Relaxed structures from a DFT study of the ligand transfer F* + AlCl(CH3)2 → Cl* + AlF(CH3)2, which hands Cl to a top Hf atom (originally bonded to 6 F; already with 1 Cl in place of as many F) on HfF4(100)

They can include metastable forms and reference structures, such as a clean host or a free molecule. Learned potentials proposed many of the starting structures, and made any amorphous part.

A slab (AlC2Cl2F127H6Hf32), relaxed in r2SCAN+rVV10 with the first 54 atoms held:
170
Lattice="12.5099 0 0 -3.1301 12.1119 0 0 0 30" pbc="T T F"
F 6.862 3.337 6
F -0.847 4.198 6.009
F -0.958 9.393 6
F 3.844 10.254 6.009
F 12.185 1.041 6.611
F 3.534 3.062 6.595
F 4.365 7.097 6.611
F 8.224 9.118 6.595
F 9.27 5.714 6.898
F 1.45 11.769 6.898
F 7.005 0.626 7.086
F -0.815 6.682 7.086
F 9.272 3.13 7.294
F 1.452 9.186 7.294
Hf 7.364 2.529 7.61
Hf 10.753 4.718 7.566
Hf -0.456 8.585 7.61
Hf 2.933 10.774 7.566
F 1.586 2.205 8.095
F 6.276 8.261 8.095
F 4.196 5.037 8.199
F 8.885 11.093 8.199
F 5.468 2.561 8.308
F 10.158 8.617 8.308
F 11.482 2.902 8.389
F 3.661 8.958 8.389
Hf -0.117 1.059 8.47
Hf 3.429 3.119 8.461
Hf 4.573 7.115 8.47
Hf 8.118 9.175 8.461
F 7.421 4.031 8.985
F -0.319 5.206 9.028
F -0.399 10.087 8.985
F 4.371 11.262 9.028
F 1.973 4.347 9.243
F 6.662 10.404 9.243
F 10.512 0.708 9.254
F 3.602 1.217 9.28
F 8.157 1.512 9.276
F 6.129 6.044 9.302
F 2.691 6.764 9.254
F 8.292 7.274 9.28
F 0.337 7.568 9.277
F -1.691 12.1 9.302
F 9.638 5.04 9.384
F 1.818 11.096 9.384
F 0.243 1.979 10.409
F 4.248 3.604 10.396
Hf 7.881 5.522 10.368
Hf 1.084 5.927 10.354
F 4.932 8.034 10.409
F 8.938 9.661 10.396
Hf 0.06 11.578 10.368
Hf 5.774 11.983 10.354
F 7.16 0.312 11.421
F 0.613 4.201 11.447
F 6.288 4.602 11.411
F 2.781 5.401 11.413
F -0.666 6.355 11.413
F -1.539 10.656 11.41
F 7.468 11.458 11.418
F 4.664 0.403 11.494
F 2.288 0.921 11.518
F 9.434 1.514 11.517
F 8.666 3.91 11.459
F 9.351 6.437 11.517
F 6.98 6.984 11.515
F 1.622 7.566 11.517
F 0.831 9.971 11.464
F 5.302 10.259 11.455
Hf 0.918 2.273 12.337
Hf 4.385 4.43 12.311
F 4.694 6.45 12.346
Hf 5.606 8.325 12.333
Hf 9.077 10.482 12.31
F 0.004 0.388 12.351
F 2.788 3.082 12.363
F 7.472 9.144 12.37
F 5.17 2.575 12.733
F 11.423 2.566 12.714
F 3.607 8.633 12.704
F 9.854 8.624 12.735
F 2.5 10.813 13.048
Hf 5.947 0.715 13.112
F 7.557 2.058 13.125
Hf 9.43 2.873 13.122
F 10.35 4.75 13.082
Hf 10.66 6.767 13.12
F -0.268 8.123 13.071
Hf 1.612 8.922 13.124
F 0.899 3.625 13.921
F 5.701 4.77 13.917
F 5.586 9.671 13.941
F -2.118 10.808 13.921
F 4.447 11.816 13.945
F 4.005 0.498 13.979
F 9.737 0.965 14.004
F 1.617 1.217 14.03
F 8.093 4.207 13.989
F 3.18 4.913 13.967
F -0.209 5.796 13.959
F 8.734 6.59 14.017
F 1.913 7.052 14.041
F 6.312 7.276 14.032
F 0.26 10.207 14.046
F 7.868 10.967 13.982
F 6.045 1.434 15.038
F 2.395 9.286 15.021
Hf 6.102 11.342 15.049
F 10.165 3.177 15.05
Hf 1.451 5.261 15.098
Hf 7.161 5.682 15.095
F -1.71 7.53 15.051
Hf -0.669 11.73 15.094
F 2.3 3.636 16.032
F 7.054 9.697 16.004
F 8.307 0.799 16.107
F 6.752 3.891 16.143
F -0.182 4.409 16.138
F -2.464 12.099 16.117
F 8.916 5.206 16.195
F 5.392 6.003 16.164
F 0.52 6.808 16.196
F -1.121 9.972 16.222
F 4.592 10.456 16.211
F 1.075 11.244 16.2
F 2.831 1.151 16.417
F 2.821 6.045 16.434
F 7.522 7.214 16.421
F 7.424 12.074 16.482
Hf 6.869 2.003 16.986
Hf 10.461 4.103 16.981
Hf -0.912 8.052 16.985
Hf 2.658 10.142 16.97
F 11.498 2.254 17.144
F 4.877 2.432 17.139
F 3.579 8.278 17.082
F 9.553 8.392 17.135
F 6.203 0.049 17.284
F 8.786 2.902 17.266
F 10.899 6.114 17.348
F 0.956 8.965 17.257
Hf 12.026 0.433 17.831
Hf 7.624 8.855 17.759
Hf 2.859 2.659 17.879
Hf 4.278 6.488 17.871
F 3.824 4.492 18.077
F 5.792 7.914 18.063
F 8.985 10.534 18.074
F 1.294 1.128 18.379
F 1.363 3.688 18.475
F 6.601 10.227 18.602
F 2.754 10.1 18.839
F 6.919 2.052 18.856
F 10.548 4.026 18.85
F -0.982 8.234 18.854
Cl 6.273 5.332 19.121
F 8.138 7.773 19.389
F 11.164 0.652 19.476
F 3.584 2.003 19.485
Cl 3.036 6.924 19.775
Al 7.423 6.633 20.669
H 8.803 4.495 20.97
H 9.844 5.905 20.963
H 5.56 8.383 20.966
C 8.876 5.531 21.307
C 6.164 7.75 21.62
H 5.469 7.161 22.223
H 6.694 8.416 22.308
H 8.907 5.514 22.4

A slab (AlC2Cl2F127H6Hf32), relaxed in r2SCAN+rVV10 with the first 54 atoms held:
170
Lattice="12.5099 0 0 -3.1301 12.1119 0 0 0 30" pbc="T T F"
F 6.862 3.337 6
F -0.847 4.198 6.009
F -0.958 9.393 6
F 3.844 10.254 6.009
F 12.185 1.041 6.611
F 3.534 3.062 6.595
F 4.365 7.097 6.611
F 8.224 9.118 6.595
F 9.27 5.714 6.898
F 1.45 11.769 6.898
F 7.005 0.626 7.086
F -0.815 6.682 7.086
F 9.272 3.13 7.294
F 1.452 9.186 7.294
Hf 7.364 2.529 7.61
Hf 10.753 4.718 7.566
Hf -0.456 8.585 7.61
Hf 2.933 10.774 7.566
F 1.586 2.205 8.095
F 6.276 8.261 8.095
F 4.196 5.037 8.199
F 8.885 11.093 8.199
F 5.468 2.561 8.308
F 10.158 8.617 8.308
F 11.482 2.902 8.389
F 3.661 8.958 8.389
Hf -0.117 1.059 8.47
Hf 3.429 3.119 8.461
Hf 4.573 7.115 8.47
Hf 8.118 9.175 8.461
F 7.421 4.031 8.985
F -0.319 5.206 9.028
F -0.399 10.087 8.985
F 4.371 11.262 9.028
F 1.973 4.347 9.243
F 6.662 10.404 9.243
F 10.512 0.708 9.254
F 3.602 1.217 9.28
F 8.157 1.512 9.276
F 6.129 6.044 9.302
F 2.691 6.764 9.254
F 8.292 7.274 9.28
F 0.337 7.568 9.277
F -1.691 12.1 9.302
F 9.638 5.04 9.384
F 1.818 11.096 9.384
F 0.243 1.979 10.409
F 4.248 3.604 10.396
Hf 7.881 5.522 10.368
Hf 1.084 5.927 10.354
F 4.932 8.034 10.409
F 8.938 9.661 10.396
Hf 0.06 11.578 10.368
Hf 5.774 11.983 10.354
F 7.16 0.312 11.42
F 0.613 4.201 11.447
F 6.288 4.602 11.411
F 2.782 5.402 11.412
F -0.666 6.355 11.414
F -1.539 10.655 11.41
F 7.468 11.458 11.418
F 4.664 0.404 11.494
F 2.288 0.921 11.518
F 9.435 1.514 11.516
F 8.665 3.911 11.459
F 9.351 6.438 11.517
F 6.98 6.984 11.515
F 1.622 7.566 11.517
F 0.831 9.971 11.464
F 5.302 10.259 11.455
Hf 0.918 2.273 12.337
Hf 4.386 4.43 12.311
F 4.694 6.45 12.347
Hf 5.606 8.325 12.333
Hf 9.077 10.482 12.309
F 0.004 0.388 12.35
F 2.788 3.082 12.362
F 7.472 9.144 12.37
F 5.17 2.576 12.733
F 11.423 2.567 12.713
F 3.607 8.633 12.703
F 9.854 8.624 12.736
F 2.5 10.813 13.047
Hf 5.947 0.715 13.112
F 7.557 2.059 13.121
Hf 9.43 2.873 13.122
F 10.349 4.75 13.081
Hf 10.66 6.767 13.121
F -0.269 8.123 13.074
Hf 1.612 8.922 13.124
F 0.9 3.625 13.921
F 5.702 4.771 13.918
F 5.585 9.671 13.94
F -2.118 10.808 13.921
F 4.448 11.817 13.943
F 4.006 0.499 13.98
F 9.737 0.966 14.003
F 1.617 1.216 14.03
F 8.093 4.206 13.991
F 3.181 4.913 13.967
F -0.209 5.795 13.959
F 8.733 6.59 14.018
F 1.914 7.052 14.04
F 6.312 7.276 14.033
F 0.26 10.209 14.044
F 7.868 10.968 13.98
F 6.048 1.436 15.037
F 10.167 3.178 15.048
F 2.394 9.286 15.019
Hf 6.102 11.342 15.048
Hf 1.452 5.261 15.098
Hf 7.162 5.683 15.097
F -1.713 7.527 15.054
Hf -0.668 11.729 15.094
F 2.302 3.635 16.03
F 7.056 9.694 15.998
F 8.309 0.798 16.107
F 6.751 3.894 16.149
F -0.179 4.409 16.136
F -2.462 12.095 16.118
F 8.917 5.207 16.196
F 5.393 6.004 16.167
F 0.52 6.807 16.196
F -1.122 9.968 16.221
F 4.592 10.456 16.208
F 1.075 11.243 16.201
F 2.83 1.15 16.417
F 2.824 6.045 16.431
F 7.52 7.213 16.428
F 7.427 12.072 16.479
Hf 6.87 2.002 16.986
Hf 10.464 4.101 16.977
Hf -0.913 8.05 16.987
Hf 2.658 10.141 16.969
F 11.502 2.25 17.13
F 4.878 2.427 17.136
F 3.581 8.279 17.076
F 9.551 8.389 17.145
F 6.205 0.048 17.283
F 8.788 2.902 17.264
F 0.956 8.964 17.256
F 10.899 6.111 17.352
Hf 12.025 0.434 17.829
Hf 7.619 8.86 17.759
Hf 2.862 2.66 17.877
Hf 4.277 6.49 17.871
F 3.837 4.491 18.071
F 5.787 7.92 18.073
F 8.984 10.534 18.078
F 1.291 1.135 18.378
F 1.371 3.695 18.475
F 6.595 10.243 18.583
F 10.566 4.008 18.845
F 2.755 10.098 18.838
F 6.919 2.056 18.855
F -0.978 8.231 18.856
Cl 6.268 5.349 19.146
F 8.118 7.802 19.408
F 11.159 0.66 19.471
F 3.586 2.002 19.483
Cl 2.986 6.915 19.746
H 9.844 5.758 20.672
Al 7.451 6.636 20.692
H 8.747 4.473 21.137
C 8.942 5.542 21.249
H 5.168 7.495 21.519
H 6.363 8.779 21.557
C 6.218 7.708 21.73
H 9.182 5.718 22.301
H 6.37 7.535 22.798

A slab (AlC2Cl2F127H6Hf32), relaxed in r2SCAN+rVV10 with the first 54 atoms held:
170
Lattice="12.5099 0 0 -3.1301 12.1119 0 0 0 30" pbc="T T F"
F 6.862 3.337 6
F -0.847 4.198 6.009
F -0.958 9.393 6
F 3.844 10.254 6.009
F 12.185 1.041 6.611
F 3.534 3.062 6.595
F 4.365 7.097 6.611
F 8.224 9.118 6.595
F 9.27 5.714 6.898
F 1.45 11.769 6.898
F 7.005 0.626 7.086
F -0.815 6.682 7.086
F 9.272 3.13 7.294
F 1.452 9.186 7.294
Hf 7.364 2.529 7.61
Hf 10.753 4.718 7.566
Hf -0.456 8.585 7.61
Hf 2.933 10.774 7.566
F 1.586 2.205 8.095
F 6.276 8.261 8.095
F 4.196 5.037 8.199
F 8.885 11.093 8.199
F 5.468 2.561 8.308
F 10.158 8.617 8.308
F 11.482 2.902 8.389
F 3.661 8.958 8.389
Hf -0.117 1.059 8.47
Hf 3.429 3.119 8.461
Hf 4.573 7.115 8.47
Hf 8.118 9.175 8.461
F 7.421 4.031 8.985
F -0.319 5.206 9.028
F -0.399 10.087 8.985
F 4.371 11.262 9.028
F 1.973 4.347 9.243
F 6.662 10.404 9.243
F 10.512 0.708 9.254
F 3.602 1.217 9.28
F 8.157 1.512 9.276
F 6.129 6.044 9.302
F 2.691 6.764 9.254
F 8.292 7.274 9.28
F 0.337 7.568 9.277
F -1.691 12.1 9.302
F 9.638 5.04 9.384
F 1.818 11.096 9.384
F 0.243 1.979 10.409
F 4.248 3.604 10.396
Hf 7.881 5.522 10.368
Hf 1.084 5.927 10.354
F 4.932 8.034 10.409
F 8.938 9.661 10.396
Hf 0.06 11.578 10.368
Hf 5.774 11.983 10.354
F 7.155 0.305 11.414
F 0.608 4.204 11.446
F 6.283 4.602 11.414
F 2.778 5.403 11.422
F -0.666 6.363 11.413
F -1.534 10.652 11.414
F 7.471 11.458 11.411
F 4.667 0.393 11.503
F 2.288 0.918 11.519
F 9.432 1.509 11.529
F 8.655 3.92 11.48
F 9.351 6.45 11.505
F 6.978 6.979 11.522
F 1.621 7.578 11.495
F 0.844 9.97 11.451
F 5.305 10.258 11.452
F 0.003 0.392 12.345
Hf 0.914 2.276 12.332
Hf 4.388 4.427 12.315
Hf 5.608 8.323 12.34
Hf 9.073 10.485 12.306
F 2.784 3.081 12.35
F 4.692 6.446 12.356
F 7.474 9.14 12.369
F 5.168 2.573 12.741
F 11.421 2.575 12.706
F 3.607 8.633 12.7
F 9.851 8.628 12.738
Hf 5.965 0.712 13.113
F 7.553 2.066 13.1
Hf 9.431 2.871 13.143
F 10.327 4.755 13.081
Hf 10.643 6.769 13.115
F -0.268 8.12 13.089
Hf 1.612 8.921 13.105
F 2.517 10.81 13.069
F 0.897 3.625 13.921
F 5.706 4.769 13.937
F -0.22 5.785 13.93
F 5.591 9.676 13.931
F -2.128 10.816 13.92
F 4.473 11.837 13.947
F 4.025 0.522 13.981
F 9.739 0.988 14.042
F 1.618 1.219 14.024
F 3.185 4.879 13.978
F 8.701 6.563 14.006
F 1.92 7.021 13.967
F 0.258 10.241 13.98
F 7.87 10.98 13.967
F 8.092 4.159 14.076
F 6.293 7.272 14.055
F 6.069 1.459 15.048
F -1.745 7.498 15.038
F 2.342 9.238 15.021
F 10.227 3.201 15.053
Hf 1.435 5.296 15.06
Hf 7.147 5.688 15.13
Hf 6.129 11.318 15.08
Hf -0.655 11.725 15.058
F 2.266 3.603 16.023
F 7.051 9.725 16.021
F 0.5 6.858 16.126
F -2.412 12.106 16.144
F 8.324 0.763 16.151
F 6.715 3.896 16.224
F -0.154 4.449 16.153
F 8.909 5.205 16.227
F 5.389 5.997 16.236
F -1.09 9.975 16.171
F 4.549 10.463 16.156
F 1.092 11.253 16.168
F 2.81 6.096 16.341
F 2.856 1.167 16.371
F 10.605 0.008 16.486
F 7.51 7.21 16.453
Hf 6.896 1.986 16.981
Hf 10.48 4.113 16.984
Hf -0.943 8.068 16.979
Hf 2.652 10.132 16.962
F 3.666 8.319 17.067
F 9.549 8.46 17.067
F 4.866 2.332 17.232
F 11.574 2.281 17.153
F 8.813 2.884 17.233
F 6.207 0.043 17.304
F 0.951 8.977 17.254
F 10.907 6.124 17.355
Hf 12.068 0.439 17.838
Hf 2.83 2.687 17.772
F 3.793 4.482 17.839
Hf 4.199 6.5 17.902
Hf 7.615 8.804 17.871
F 8.948 10.572 18.133
F 5.813 7.726 18.219
F 1.406 1.138 18.393
F 1.368 3.684 18.465
F 6.484 10.207 18.524
F -0.991 8.284 18.839
F 2.739 10.106 18.834
F 6.938 2.092 18.854
F 10.548 4.014 18.851
Cl 2.488 6.898 19.421
F 8.259 8 19.443
F 11.26 0.749 19.495
F 3.71 2.555 19.605
Cl 5.591 5.302 19.738
Al 4.425 3.633 20.959
H 2.006 4.515 21.089
H 6.439 2.054 21.161
C 5.812 2.625 21.846
C 2.852 4.415 21.77
H 3.046 5.406 22.188
H 6.472 3.287 22.413
H 5.375 1.924 22.563
H 2.529 3.776 22.599

A slab (AlC2Cl2F127H6Hf32), relaxed in r2SCAN+rVV10 with the first 54 atoms held:
170
Lattice="12.5099 0 0 -3.1301 12.1119 0 0 0 30" pbc="T T F"
F 6.862 3.337 6
F -0.847 4.198 6.009
F -0.958 9.393 6
F 3.844 10.254 6.009
F 12.185 1.041 6.611
F 3.534 3.062 6.595
F 4.365 7.097 6.611
F 8.224 9.118 6.595
F 9.27 5.714 6.898
F 1.45 11.769 6.898
F 7.005 0.626 7.086
F -0.815 6.682 7.086
F 9.272 3.13 7.294
F 1.452 9.186 7.294
Hf 7.364 2.529 7.61
Hf 10.753 4.718 7.566
Hf -0.456 8.585 7.61
Hf 2.933 10.774 7.566
F 1.586 2.205 8.095
F 6.276 8.261 8.095
F 4.196 5.037 8.199
F 8.885 11.093 8.199
F 5.468 2.561 8.308
F 10.158 8.617 8.308
F 11.482 2.902 8.389
F 3.661 8.958 8.389
Hf -0.117 1.059 8.47
Hf 3.429 3.119 8.461
Hf 4.573 7.115 8.47
Hf 8.118 9.175 8.461
F 7.421 4.031 8.985
F -0.319 5.206 9.028
F -0.399 10.087 8.985
F 4.371 11.262 9.028
F 1.973 4.347 9.243
F 6.662 10.404 9.243
F 10.512 0.708 9.254
F 3.602 1.217 9.28
F 8.157 1.512 9.276
F 6.129 6.044 9.302
F 2.691 6.764 9.254
F 8.292 7.274 9.28
F 0.337 7.568 9.277
F -1.691 12.1 9.302
F 9.638 5.04 9.384
F 1.818 11.096 9.384
F 0.243 1.979 10.409
F 4.248 3.604 10.396
Hf 7.881 5.522 10.368
Hf 1.084 5.927 10.354
F 4.932 8.034 10.409
F 8.938 9.661 10.396
Hf 0.06 11.578 10.368
Hf 5.774 11.983 10.354
F 7.16 0.312 11.421
F 0.613 4.201 11.447
F 6.288 4.602 11.411
F 2.781 5.402 11.414
F -0.665 6.355 11.414
F -1.539 10.656 11.411
F 7.468 11.458 11.419
F 4.664 0.403 11.494
F 2.288 0.921 11.519
F 9.435 1.513 11.517
F 8.665 3.91 11.46
F 9.352 6.437 11.517
F 6.98 6.984 11.515
F 1.623 7.567 11.517
F 0.831 9.971 11.464
F 5.302 10.259 11.456
Hf 0.918 2.273 12.337
Hf 4.385 4.431 12.311
F 4.694 6.45 12.346
Hf 5.606 8.325 12.333
Hf 9.077 10.482 12.31
F 0.004 0.388 12.351
F 2.788 3.082 12.363
F 7.472 9.144 12.371
F 5.17 2.575 12.733
F 11.423 2.566 12.714
F 3.608 8.633 12.705
F 9.854 8.624 12.736
F 2.5 10.813 13.049
Hf 5.947 0.715 13.112
F 7.557 2.058 13.124
Hf 9.431 2.873 13.122
F 10.35 4.75 13.082
Hf 10.66 6.767 13.121
F -0.268 8.123 13.073
Hf 1.613 8.922 13.124
F 0.899 3.624 13.921
F 5.702 4.77 13.916
F 5.586 9.671 13.941
F -2.119 10.807 13.921
F 4.448 11.817 13.945
F 4.006 0.499 13.979
F 9.737 0.966 14.005
F 1.617 1.217 14.03
F 8.093 4.206 13.99
F 3.181 4.913 13.968
F -0.209 5.795 13.958
F 8.734 6.59 14.017
F 1.914 7.051 14.04
F 6.312 7.276 14.032
F 0.26 10.209 14.044
F 7.868 10.967 13.983
F 6.046 1.434 15.038
F 2.394 9.286 15.021
Hf 6.102 11.342 15.049
F 10.167 3.177 15.05
Hf 1.452 5.261 15.097
Hf 7.162 5.683 15.094
F -1.712 7.528 15.051
Hf -0.668 11.73 15.093
F 2.3 3.636 16.032
F 7.053 9.697 16.005
F 8.307 0.799 16.108
F 6.752 3.893 16.145
F -0.181 4.41 16.138
F -2.463 12.099 16.117
F 8.917 5.207 16.195
F 5.392 6.003 16.163
F 0.521 6.809 16.195
F -1.121 9.971 16.221
F 4.591 10.457 16.211
F 1.074 11.243 16.2
F 2.832 1.151 16.417
F 2.821 6.046 16.434
F 7.523 7.214 16.421
F 7.424 12.075 16.483
Hf 6.869 2.003 16.985
Hf 10.462 4.104 16.98
Hf -0.912 8.052 16.985
Hf 2.657 10.142 16.97
F 11.499 2.255 17.145
F 4.877 2.433 17.139
F 3.578 8.279 17.082
F 9.553 8.392 17.136
F 6.203 0.049 17.284
F 8.786 2.902 17.264
F 10.899 6.114 17.349
F 0.956 8.965 17.259
Hf 12.026 0.434 17.83
Hf 7.624 8.855 17.759
Hf 2.859 2.659 17.879
Hf 4.277 6.489 17.87
F 3.823 4.493 18.077
F 5.792 7.913 18.063
F 8.984 10.534 18.073
F 1.294 1.128 18.379
F 1.363 3.687 18.475
F 6.602 10.225 18.606
F 2.755 10.101 18.839
F 6.92 2.053 18.855
F 10.545 4.026 18.85
F -0.982 8.233 18.854
Cl 6.273 5.33 19.119
F 8.138 7.772 19.388
F 11.164 0.653 19.476
F 3.585 2.004 19.485
Cl 3.035 6.923 19.774
Al 7.42 6.631 20.667
H 9.839 5.887 20.941
H 8.785 4.488 20.999
H 5.556 8.38 20.958
C 8.873 5.531 21.31
C 6.16 7.749 21.615
H 5.463 7.16 22.216
H 6.688 8.416 22.303
H 8.921 5.541 22.402

A slab (AlC2Cl2F127H6Hf32), relaxed in r2SCAN+rVV10 with the first 54 atoms held:
170
Lattice="12.5099 0 0 -3.1301 12.1119 0 0 0 30" pbc="T T F"
F 6.862 3.337 6
F -0.847 4.198 6.009
F -0.958 9.393 6
F 3.844 10.254 6.009
F 12.185 1.041 6.611
F 3.534 3.062 6.595
F 4.365 7.097 6.611
F 8.224 9.118 6.595
F 9.27 5.714 6.898
F 1.45 11.769 6.898
F 7.005 0.626 7.086
F -0.815 6.682 7.086
F 9.272 3.13 7.294
F 1.452 9.186 7.294
Hf 7.364 2.529 7.61
Hf 10.753 4.718 7.566
Hf -0.456 8.585 7.61
Hf 2.933 10.774 7.566
F 1.586 2.205 8.095
F 6.276 8.261 8.095
F 4.196 5.037 8.199
F 8.885 11.093 8.199
F 5.468 2.561 8.308
F 10.158 8.617 8.308
F 11.482 2.902 8.389
F 3.661 8.958 8.389
Hf -0.117 1.059 8.47
Hf 3.429 3.119 8.461
Hf 4.573 7.115 8.47
Hf 8.118 9.175 8.461
F 7.421 4.031 8.985
F -0.319 5.206 9.028
F -0.399 10.087 8.985
F 4.371 11.262 9.028
F 1.973 4.347 9.243
F 6.662 10.404 9.243
F 10.512 0.708 9.254
F 3.602 1.217 9.28
F 8.157 1.512 9.276
F 6.129 6.044 9.302
F 2.691 6.764 9.254
F 8.292 7.274 9.28
F 0.337 7.568 9.277
F -1.691 12.1 9.302
F 9.638 5.04 9.384
F 1.818 11.096 9.384
F 0.243 1.979 10.409
F 4.248 3.604 10.396
Hf 7.881 5.522 10.368
Hf 1.084 5.927 10.354
F 4.932 8.034 10.409
F 8.938 9.661 10.396
Hf 0.06 11.578 10.368
Hf 5.774 11.983 10.354
F 7.161 0.312 11.421
F 0.613 4.201 11.448
F 6.289 4.602 11.411
F 2.781 5.402 11.413
F -0.665 6.354 11.413
F -1.538 10.656 11.411
F 7.468 11.458 11.419
F 4.664 0.403 11.494
F 2.288 0.921 11.518
F 9.435 1.514 11.517
F 8.666 3.91 11.46
F 9.352 6.437 11.517
F 6.98 6.984 11.515
F 1.623 7.566 11.517
F 0.831 9.971 11.464
F 5.302 10.259 11.456
Hf 0.918 2.272 12.337
Hf 4.385 4.43 12.311
F 4.694 6.45 12.345
Hf 5.606 8.325 12.333
Hf 9.077 10.482 12.31
F 0.004 0.388 12.351
F 2.789 3.082 12.364
F 7.472 9.144 12.37
F 5.172 2.575 12.732
F 11.423 2.567 12.714
F 3.607 8.633 12.705
F 9.854 8.624 12.736
F 2.5 10.813 13.047
Hf 5.947 0.715 13.112
F 7.558 2.058 13.126
Hf 9.431 2.873 13.122
F 10.35 4.75 13.083
Hf 10.661 6.767 13.12
F -0.268 8.123 13.071
Hf 1.613 8.922 13.124
F 0.899 3.624 13.921
F 5.7 4.77 13.917
F 5.586 9.671 13.942
F -2.118 10.807 13.92
F 4.447 11.816 13.946
F 4.005 0.498 13.979
F 9.738 0.964 14.003
F 1.616 1.217 14.03
F 8.093 4.208 13.987
F 3.18 4.914 13.967
F -0.207 5.796 13.957
F 8.734 6.592 14.017
F 1.914 7.054 14.042
F 6.311 7.275 14.032
F 0.261 10.208 14.045
F 7.869 10.965 13.983
F 6.045 1.435 15.038
F 10.163 3.175 15.05
F 2.396 9.288 15.02
Hf 6.102 11.342 15.05
Hf 1.451 5.261 15.097
Hf 7.162 5.682 15.094
F -1.709 7.528 15.051
Hf -0.668 11.73 15.094
F 2.301 3.638 16.033
F 7.053 9.697 16.006
F 8.308 0.8 16.106
F 6.753 3.891 16.143
F -0.183 4.408 16.135
F -2.463 12.098 16.118
F 8.917 5.206 16.194
F 5.394 6.001 16.165
F 0.52 6.806 16.196
F -1.12 9.971 16.221
F 4.592 10.457 16.212
F 1.074 11.244 16.201
F 2.832 1.152 16.416
F 2.823 6.047 16.432
F 7.523 7.213 16.421
F 7.424 12.074 16.484
Hf 6.869 2.003 16.986
Hf 10.462 4.102 16.98
Hf -0.912 8.051 16.985
Hf 2.657 10.143 16.97
F 11.499 2.253 17.143
F 4.877 2.433 17.14
F 3.58 8.281 17.084
F 9.554 8.394 17.134
F 6.203 0.049 17.283
F 8.787 2.902 17.266
F 10.898 6.114 17.349
F 0.956 8.964 17.256
Hf 12.027 0.433 17.832
Hf 7.624 8.854 17.76
Hf 2.859 2.659 17.879
Hf 4.277 6.489 17.87
F 3.822 4.494 18.078
F 5.792 7.91 18.065
F 8.983 10.534 18.077
F 1.296 1.127 18.379
F 1.362 3.685 18.475
F 6.602 10.222 18.608
F 10.55 4.024 18.85
F 2.746 10.104 18.839
F 6.92 2.052 18.856
F -0.983 8.234 18.854
Cl 6.271 5.328 19.125
F 8.143 7.765 19.384
F 11.165 0.657 19.476
F 3.586 2.003 19.484
Cl 3.029 6.924 19.77
Al 7.434 6.623 20.666
H 9.844 5.826 20.864
H 8.757 4.463 21.049
H 5.542 8.338 20.969
C 8.888 5.519 21.297
C 6.193 7.753 21.624
H 5.541 7.179 22.286
H 6.737 8.465 22.252
H 8.99 5.586 22.383
